Q: What does DFT-PBEsol give for PbTe (P6₃/mmc)?
A: The theoretical Eg is 0.00 eV.
In the lab, PbTe (phase not stated) shows a band gap of 0.31 eV (300 K, at L point).